Relaxed structures from a DFT study of these cases, among others:
- the reaction 1/2 H2(g) → H(surface) on initially bare Pt(111), after adsorbing 1.2 H per nm²
- the reaction H(g) → H(surface) on initially bare Pt(111), after adsorbing 1.2 H per nm²
- the removal of one surface atom as PtH(g) on initially bare Pt(111), after adsorbing 1.2 H per nm²
- the removal of one surface atom as Pt(g) on bare Pt(111)
- the reaction 1/2 H2(g) → H(surface) on initially bare Pt(111), after adsorbing 3.7 H per nm²
- the reaction H(g) → H(surface) on initially bare Pt(111), after adsorbing 3.7 H per nm²
- the removal of one surface atom as PtH(g) on initially bare Pt(111), after adsorbing 3.7 H per nm²
- the reaction 1/2 H2(g) → H(surface) on initially bare Pt(111), after adsorbing 5.0 H per nm²

They can include metastable forms and reference structures, such as a clean host or a free molecule. Learned potentials proposed many of the starting structures, and made any amorphous part.

The surface at one coverage (1 H and 60 Pt atoms, net moment 13.2 μB), relaxed in r2SCAN+rVV10 with the first 24 atoms held:
61
Lattice="9.615 0 0 -4.8075 8.3268 0 0 0 29" pbc="T T F"
Pt 3.205 0 2
Pt 8.012 0 2
Pt 0.801 1.388 2
Pt 5.609 1.388 2
Pt -1.603 2.776 2
Pt 3.205 2.776 2
Pt 0.801 4.163 2
Pt 5.609 4.163 2
Pt -1.603 5.551 2
Pt 3.205 5.551 2
Pt -4.006 6.939 2
Pt 0.801 6.939 2
Pt 1.603 0 4.266
Pt 6.41 0 4.266
Pt -0.801 1.388 4.266
Pt 4.006 1.388 4.266
Pt 1.603 2.776 4.266
Pt 6.41 2.776 4.266
Pt -0.801 4.163 4.266
Pt 4.006 4.163 4.266
Pt -3.205 5.551 4.266
Pt 1.603 5.551 4.266
Pt -0.801 6.939 4.266
Pt 4.006 6.939 4.266
Pt 4.806 -0.001 6.503
Pt 2.401 1.384 6.529
Pt 7.209 1.385 6.512
Pt 0 2.774 6.503
Pt 4.806 2.776 6.512
Pt -2.402 4.162 6.512
Pt 2.405 4.163 6.512
Pt -0.001 5.548 6.512
Pt 4.807 5.55 6.502
Pt -2.407 6.941 6.529
Pt 2.401 6.94 6.512
Pt -4.806 8.326 6.529
Pt 0.804 1.373 8.79
Pt 5.595 1.384 8.754
Pt 3.205 2.777 8.763
Pt 8.016 2.763 8.754
Pt 0.804 4.151 8.754
Pt 5.611 4.169 8.754
Pt -1.602 5.542 8.763
Pt 3.208 5.557 8.754
Pt -4.003 6.947 8.79
Pt 0.787 6.936 8.754
Pt -1.619 8.323 8.79
Pt 3.195 8.323 8.764
Pt 6.404 2.767 11.042
Pt -0.808 4.155 11.047
Pt 3.999 4.155 11.047
Pt 1.595 5.543 11.042
Pt 1.596 8.318 11.048
Pt 4.007 1.382 11.055
Pt 8.801 1.385 11.055
Pt 1.595 2.774 11.055
Pt 6.401 5.535 11.054
Pt -0.8 6.927 11.055
Pt 3.994 6.925 11.054
Pt -3.211 8.319 11.182
H -3.211 8.32 12.724

A gas (1 H and 1 Pt atoms, net moment 1 μB), relaxed in r2SCAN+rVV10:
2
pbc="F F F"
Pt 0 0.008 -0.757
H 0 -0.008 0.757

The surface at one coverage (3 H and 60 Pt atoms, net moment 11.1 μB), relaxed in r2SCAN+rVV10 with the first 24 atoms held:
63
Lattice="9.615 0 0 -4.8075 8.3268 0 0 0 29" pbc="T T F"
Pt 3.205 0 2
Pt 8.012 0 2
Pt 0.801 1.388 2
Pt 5.609 1.388 2
Pt -1.603 2.776 2
Pt 3.205 2.776 2
Pt 0.801 4.163 2
Pt 5.609 4.163 2
Pt -1.603 5.551 2
Pt 3.205 5.551 2
Pt -4.006 6.939 2
Pt 0.801 6.939 2
Pt 1.603 0 4.266
Pt 6.41 0 4.266
Pt -0.801 1.388 4.266
Pt 4.006 1.388 4.266
Pt 1.603 2.776 4.266
Pt 6.41 2.776 4.266
Pt -0.801 4.163 4.266
Pt 4.006 4.163 4.266
Pt -3.205 5.551 4.266
Pt 1.603 5.551 4.266
Pt -0.801 6.939 4.266
Pt 4.006 6.939 4.266
Pt 0.001 0.005 6.513
Pt 2.407 1.388 6.499
Pt 7.212 1.385 6.521
Pt 0 2.777 6.505
Pt 4.805 2.776 6.529
Pt 2.406 4.167 6.547
Pt 7.206 4.163 6.504
Pt 0 5.546 6.523
Pt 4.804 5.551 6.513
Pt -2.407 6.939 6.51
Pt 2.401 6.936 6.519
Pt 0.002 8.324 6.503
Pt 3.207 -0.001 8.741
Pt -1.618 5.549 8.749
Pt 5.597 6.935 8.75
Pt 0.798 1.403 8.756
Pt 5.616 1.368 8.772
Pt 3.207 2.776 8.79
Pt 8.003 2.778 8.762
Pt 0.8 4.177 8.792
Pt 5.587 4.151 8.786
Pt 3.199 5.532 8.816
Pt 0.816 6.925 8.786
Pt 3.208 8.321 8.773
Pt 3.973 1.368 11.046
Pt -0.805 4.166 11.046
Pt -3.201 5.545 11.045
Pt -0.818 6.935 11.039
Pt -3.214 8.308 11.036
Pt -0.766 1.376 11.083
Pt 1.587 2.757 11.06
Pt 6.388 2.799 11.087
Pt 4.014 6.914 11.053
Pt 1.571 8.286 11.096
Pt 4 4.142 11.189
Pt 1.59 5.54 11.188
H 7.211 1.37 11.946
H 4.058 4.107 12.729
H 1.525 5.568 12.729

The surface at one coverage (4 H and 60 Pt atoms, net moment 10.6 μB), relaxed in r2SCAN+rVV10 with the first 24 atoms held:
64
Lattice="9.615 0 0 -4.8075 8.3268 0 0 0 29" pbc="T T F"
Pt 3.205 0 2
Pt 8.012 0 2
Pt 0.801 1.388 2
Pt 5.609 1.388 2
Pt -1.603 2.776 2
Pt 3.205 2.776 2
Pt 0.801 4.163 2
Pt 5.609 4.163 2
Pt -1.603 5.551 2
Pt 3.205 5.551 2
Pt -4.006 6.939 2
Pt 0.801 6.939 2
Pt 1.603 0 4.266
Pt 6.41 0 4.266
Pt -0.801 1.388 4.266
Pt 4.006 1.388 4.266
Pt 1.603 2.776 4.266
Pt 6.41 2.776 4.266
Pt -0.801 4.163 4.266
Pt 4.006 4.163 4.266
Pt -3.205 5.551 4.266
Pt 1.603 5.551 4.266
Pt -0.801 6.939 4.266
Pt 4.006 6.939 4.266
Pt 0 0.002 6.522
Pt 4.808 0 6.525
Pt 2.403 1.381 6.53
Pt 7.21 1.389 6.494
Pt -0.007 2.776 6.526
Pt 4.801 2.771 6.521
Pt -2.405 4.167 6.524
Pt 2.401 4.16 6.488
Pt 0 5.548 6.528
Pt 4.807 5.548 6.513
Pt -2.404 6.939 6.504
Pt 2.404 6.937 6.51
Pt 3.196 5.55 8.748
Pt 8.002 0.006 8.757
Pt 0.799 1.367 8.789
Pt 5.592 1.394 8.772
Pt -1.599 2.773 8.784
Pt 3.201 2.767 8.77
Pt 0.795 4.15 8.773
Pt 5.611 4.172 8.767
Pt -1.597 5.543 8.793
Pt -3.996 6.938 8.776
Pt 0.788 6.938 8.769
Pt -1.607 8.323 8.808
Pt 1.617 2.796 11.049
Pt 6.408 2.762 11.046
Pt 3.999 4.172 11.045
Pt 1.581 8.323 11.047
Pt 1.617 0.033 11.144
Pt 8.781 1.406 11.094
Pt 1.6 5.549 11.052
Pt 6.392 5.498 11.092
Pt -0.762 6.928 11.103
Pt 3.961 6.901 11.07
Pt 4.016 1.414 11.166
Pt -0.785 4.142 11.165
H -2.401 6.902 11.962
H 4.758 8.312 11.967
H 4.02 1.458 12.708
H -0.776 4.128 12.708

The surface at one coverage (6 H and 60 Pt atoms, net moment 7.4 μB), relaxed in r2SCAN+rVV10 with the first 24 atoms held:
66
Lattice="9.615 0 0 -4.8075 8.3268 0 0 0 29" pbc="T T F"
Pt 3.205 0 2
Pt 8.012 0 2
Pt 0.801 1.388 2
Pt 5.609 1.388 2
Pt -1.603 2.776 2
Pt 3.205 2.776 2
Pt 0.801 4.163 2
Pt 5.609 4.163 2
Pt -1.603 5.551 2
Pt 3.205 5.551 2
Pt -4.006 6.939 2
Pt 0.801 6.939 2
Pt 1.603 0 4.266
Pt 6.41 0 4.266
Pt -0.801 1.388 4.266
Pt 4.006 1.388 4.266
Pt 1.603 2.776 4.266
Pt 6.41 2.776 4.266
Pt -0.801 4.163 4.266
Pt 4.006 4.163 4.266
Pt -3.205 5.551 4.266
Pt 1.603 5.551 4.266
Pt -0.801 6.939 4.266
Pt 4.006 6.939 4.266
Pt 0.004 0.002 6.513
Pt 2.401 1.396 6.518
Pt 7.207 1.389 6.506
Pt 0.004 2.785 6.524
Pt 4.807 2.775 6.52
Pt 2.408 4.164 6.52
Pt 7.206 4.162 6.51
Pt -0.003 5.553 6.512
Pt 4.801 5.554 6.54
Pt -2.404 6.942 6.511
Pt 2.41 6.943 6.515
Pt -0.001 8.321 6.517
Pt 3.209 0.009 8.772
Pt 0.815 1.398 8.778
Pt 5.611 1.399 8.778
Pt 3.2 2.796 8.806
Pt 8.001 2.783 8.758
Pt 0.795 4.155 8.789
Pt 5.596 4.171 8.796
Pt -1.612 5.559 8.778
Pt 3.207 5.55 8.808
Pt 0.792 6.935 8.769
Pt 5.599 6.951 8.79
Pt 3.203 8.314 8.769
Pt 8.811 1.368 11.026
Pt 1.587 5.535 11.049
Pt 1.569 0.037 11.086
Pt 6.439 0.008 11.082
Pt 4.002 1.441 11.081
Pt 6.413 2.774 11.111
Pt -0.775 4.152 11.106
Pt 6.368 5.555 11.087
Pt -0.783 6.917 11.124
Pt 1.592 2.771 11.172
Pt 3.995 4.174 11.185
Pt 3.97 6.944 11.17
H 4.828 0.015 11.969
H -2.417 6.956 11.968
H -2.106 3.661 12.138
H 1.539 2.73 12.714
H 4.052 4.15 12.726
H 3.941 7.003 12.712

The surface at one coverage (9 H and 60 Pt atoms), relaxed in r2SCAN+rVV10 with the first 24 atoms held:
69
Lattice="9.615 0 0 -4.8075 8.3268 0 0 0 29" pbc="T T F"
Pt 3.205 0 2
Pt 8.012 0 2
Pt 0.801 1.388 2
Pt 5.609 1.388 2
Pt -1.603 2.776 2
Pt 3.205 2.776 2
Pt 0.801 4.163 2
Pt 5.609 4.163 2
Pt -1.603 5.551 2
Pt 3.205 5.551 2
Pt -4.006 6.939 2
Pt 0.801 6.939 2
Pt 1.603 0 4.266
Pt 6.41 0 4.266
Pt -0.801 1.388 4.266
Pt 4.006 1.388 4.266
Pt 1.603 2.776 4.266
Pt 6.41 2.776 4.266
Pt -0.801 4.163 4.266
Pt 4.006 4.163 4.266
Pt -3.205 5.551 4.266
Pt 1.603 5.551 4.266
Pt -0.801 6.939 4.266
Pt 4.006 6.939 4.266
Pt 9.606 0.006 6.499
Pt 2.404 1.387 6.512
Pt 7.205 1.396 6.522
Pt 0.006 2.79 6.52
Pt 4.807 2.774 6.507
Pt -2.401 4.172 6.512
Pt 2.402 4.163 6.538
Pt 0.008 5.557 6.532
Pt 4.794 5.556 6.508
Pt -2.4 6.941 6.517
Pt 2.396 6.944 6.536
Pt 0.002 8.32 6.529
Pt 5.59 6.949 8.746
Pt 3.217 0.001 8.788
Pt 0.805 1.406 8.756
Pt 5.621 1.392 8.794
Pt -1.604 2.794 8.781
Pt 3.199 2.783 8.787
Pt 0.791 4.183 8.841
Pt 5.597 4.165 8.755
Pt -1.593 5.569 8.796
Pt 3.181 5.552 8.817
Pt 3.194 8.321 8.785
Pt 0.79 6.936 8.855
Pt -3.197 5.585 11.032
Pt 1.625 0.03 11.062
Pt -0.797 1.397 11.057
Pt 4.001 1.389 11.083
Pt 1.601 2.768 11.146
Pt 6.438 2.76 11.14
Pt 3.982 4.16 11.131
Pt 3.978 6.952 11.136
Pt 6.413 0.013 11.159
Pt -0.813 4.132 11.151
Pt 1.63 5.552 11.242
Pt -0.843 7.007 11.223
H 0.016 0.023 11.986
H 4.81 2.768 12.017
H -0.063 5.536 12.008
H 4.848 5.564 11.984
H 7.533 3.6 12.226
H 6.457 0.093 12.701
H 1.601 2.696 12.689
H -1.106 7.3 12.72
H 1.957 5.553 12.751

The surface at one coverage (12 H and 60 Pt atoms), relaxed in r2SCAN+rVV10 with the first 24 atoms held:
72
Lattice="9.615 0 0 -4.8075 8.3268 0 0 0 29" pbc="T T F"
Pt 3.205 0 2
Pt 8.012 0 2
Pt 0.801 1.388 2
Pt 5.609 1.388 2
Pt -1.603 2.776 2
Pt 3.205 2.776 2
Pt 0.801 4.163 2
Pt 5.609 4.163 2
Pt -1.603 5.551 2
Pt 3.205 5.551 2
Pt -4.006 6.939 2
Pt 0.801 6.939 2
Pt 1.603 0 4.266
Pt 6.41 0 4.266
Pt -0.801 1.388 4.266
Pt 4.006 1.388 4.266
Pt 1.603 2.776 4.266
Pt 6.41 2.776 4.266
Pt -0.801 4.163 4.266
Pt 4.006 4.163 4.266
Pt -3.205 5.551 4.266
Pt 1.603 5.551 4.266
Pt -0.801 6.939 4.266
Pt 4.006 6.939 4.266
Pt 0.002 0.001 6.518
Pt 4.809 0.001 6.518
Pt 2.406 1.388 6.518
Pt 7.213 1.389 6.518
Pt 0.002 2.776 6.518
Pt 4.81 2.776 6.518
Pt -2.402 4.164 6.518
Pt 2.406 4.164 6.518
Pt 0.002 5.552 6.518
Pt 4.81 5.552 6.518
Pt -2.402 6.94 6.518
Pt 2.406 6.94 6.518
Pt 3.212 0.004 8.823
Pt 8.02 0.004 8.823
Pt 0.808 1.392 8.823
Pt 5.616 1.392 8.823
Pt -1.595 2.78 8.823
Pt 3.212 2.78 8.823
Pt 0.808 4.168 8.823
Pt 5.616 4.168 8.823
Pt -1.595 5.555 8.823
Pt 3.212 5.555 8.823
Pt -3.999 6.943 8.823
Pt 0.808 6.943 8.823
Pt 0.005 0.001 11.201
Pt 4.812 0.001 11.201
Pt 2.409 1.389 11.201
Pt 7.216 1.389 11.201
Pt 0.005 2.776 11.201
Pt 4.812 2.776 11.201
Pt -2.399 4.164 11.201
Pt 2.409 4.164 11.201
Pt 0.005 5.552 11.201
Pt 4.812 5.552 11.201
Pt -2.399 6.94 11.201
Pt 2.409 6.94 11.201
H 0.006 0.002 12.742
H 4.813 0.002 12.742
H 2.41 1.389 12.742
H 7.217 1.389 12.742
H 0.006 2.777 12.742
H 4.813 2.777 12.742
H -2.398 4.165 12.742
H 2.41 4.165 12.742
H 0.006 5.553 12.742
H 4.813 5.553 12.742
H -2.398 6.941 12.742
H 2.41 6.941 12.742

The surface at one coverage (18 H and 60 Pt atoms), relaxed in r2SCAN+rVV10 with the first 24 atoms held:
78
Lattice="9.615 0 0 -4.8075 8.3268 0 0 0 29" pbc="T T F"
Pt 3.205 0 2
Pt 8.012 0 2
Pt 0.801 1.388 2
Pt 5.609 1.388 2
Pt -1.603 2.776 2
Pt 3.205 2.776 2
Pt 0.801 4.163 2
Pt 5.609 4.163 2
Pt -1.603 5.551 2
Pt 3.205 5.551 2
Pt -4.006 6.939 2
Pt 0.801 6.939 2
Pt 1.603 0 4.266
Pt 6.41 0 4.266
Pt -0.801 1.388 4.266
Pt 4.006 1.388 4.266
Pt 1.603 2.776 4.266
Pt 6.41 2.776 4.266
Pt -0.801 4.163 4.266
Pt 4.006 4.163 4.266
Pt -3.205 5.551 4.266
Pt 1.603 5.551 4.266
Pt -0.801 6.939 4.266
Pt 4.006 6.939 4.266
Pt 0.01 0.007 6.52
Pt 2.411 1.39 6.521
Pt 7.209 1.385 6.532
Pt -0.001 2.777 6.528
Pt 4.806 2.778 6.528
Pt 2.402 4.166 6.519
Pt 7.201 4.16 6.53
Pt -0.003 5.543 6.53
Pt 4.806 5.554 6.526
Pt -2.399 6.934 6.519
Pt 2.404 6.941 6.534
Pt 0.009 8.318 6.53
Pt 7.988 0.008 8.82
Pt 0.795 1.393 8.8
Pt 5.626 1.354 8.83
Pt 3.216 2.764 8.791
Pt 8.001 2.777 8.813
Pt 0.802 4.178 8.802
Pt 5.616 4.156 8.825
Pt -1.604 5.554 8.811
Pt 3.207 5.559 8.796
Pt -4.008 6.942 8.79
Pt 0.818 6.963 8.847
Pt -1.593 8.318 8.791
Pt 1.606 0.008 11.132
Pt -0.778 1.361 11.123
Pt 4.007 1.391 11.121
Pt 1.604 2.75 11.106
Pt 4.024 4.172 11.099
Pt 1.578 5.615 11.127
Pt -0.802 6.925 11.136
Pt 4.028 6.982 11.11
Pt 6.348 2.707 11.168
Pt -0.745 4.163 11.153
Pt -3.229 5.608 11.187
H 2.377 7.078 11.56
H 7.213 1.295 11.652
H 0.024 8.319 11.692
H -2.372 4.148 11.884
H 1.644 0.027 12.677
H -0.643 1.324 12.665
H 3.919 1.521 12.66
H 1.564 2.627 12.734
H 6.088 2.58 12.689
H -0.533 4.132 12.685
H 4.146 4.225 12.729
H -3.34 5.796 12.717
H -0.866 6.779 12.676
H 4.111 7.061 12.654
H 1.458 5.639 12.757
Pt 2.409 4.158 13.39
H 3.019 3.173 14.425
H 2.969 5.171 14.426
H 1.273 4.13 14.451

A gas (3 H and 1 Pt atoms, net moment 1 μB), relaxed in r2SCAN+rVV10:
4
pbc="F F F"
Pt -0.231 0.003 -0.469
H 1.101 -0.045 0.217
H -0.366 1.48 0.106
H -0.504 -1.438 0.147

The surface at one coverage (24 H and 60 Pt atoms), relaxed in r2SCAN+rVV10 with the first 24 atoms held:
84
Lattice="9.615 0 0 -4.8075 8.3268 0 0 0 29" pbc="T T F"
Pt 3.205 0 2
Pt 8.012 0 2
Pt 0.801 1.388 2
Pt 5.609 1.388 2
Pt -1.603 2.776 2
Pt 3.205 2.776 2
Pt 0.801 4.163 2
Pt 5.609 4.163 2
Pt -1.603 5.551 2
Pt 3.205 5.551 2
Pt -4.006 6.939 2
Pt 0.801 6.939 2
Pt 1.603 0 4.266
Pt 6.41 0 4.266
Pt -0.801 1.388 4.266
Pt 4.006 1.388 4.266
Pt 1.603 2.776 4.266
Pt 6.41 2.776 4.266
Pt -0.801 4.163 4.266
Pt 4.006 4.163 4.266
Pt -3.205 5.551 4.266
Pt 1.603 5.551 4.266
Pt -0.801 6.939 4.266
Pt 4.006 6.939 4.266
Pt 4.809 0.003 6.528
Pt 2.406 1.383 6.517
Pt 7.215 1.394 6.535
Pt 0.003 2.767 6.535
Pt 4.811 2.782 6.535
Pt -2.402 4.167 6.517
Pt 2.407 4.155 6.535
Pt 0.002 5.547 6.528
Pt 4.798 5.55 6.535
Pt -2.409 6.938 6.528
Pt 2.399 6.938 6.517
Pt 4.799 8.325 6.535
Pt 8.013 0.017 8.823
Pt 0.784 1.378 8.822
Pt 5.618 1.405 8.803
Pt -1.588 2.764 8.823
Pt 3.219 2.785 8.823
Pt 0.812 4.143 8.803
Pt 5.591 4.17 8.822
Pt 3.205 5.531 8.822
Pt -1.59 5.574 8.803
Pt 0.774 6.937 8.802
Pt 5.586 6.937 8.802
Pt -1.589 8.302 8.802
Pt 4.02 1.346 11.042
Pt -0.786 4.206 11.038
Pt -3.177 5.584 11.041
Pt 1.56 5.559 11.043
Pt -3.176 8.291 11.038
Pt 1.556 8.318 11.038
Pt 1.644 2.699 11.116
Pt 6.454 2.85 11.117
Pt 3.919 6.939 11.116
H 7.175 1.354 11.617
H 4.795 2.733 11.611
H -0.014 2.819 11.614
H 2.372 4.193 11.612
H 4.848 5.561 11.61
H -4.763 8.314 11.614
H 4.184 1.004 12.647
H -0.618 4.575 12.636
H 1.182 5.588 12.648
H -2.96 5.899 12.645
H -2.942 7.963 12.638
H 1.152 8.277 12.636
H 1.65 2.684 12.767
H 6.461 2.866 12.767
H 3.904 6.939 12.766
Pt 2.509 1.187 13.368
Pt -2.284 4.357 13.367
Pt 2.178 6.947 13.368
H 3.08 0.196 14.421
H 1.359 1.163 14.416
H 3.095 2.17 14.424
H -1.689 3.376 14.418
H 6.185 4.373 14.421
H -1.71 5.349 14.418
H 2.737 5.953 14.427
H 1.033 6.946 14.42
H 2.734 7.957 14.414
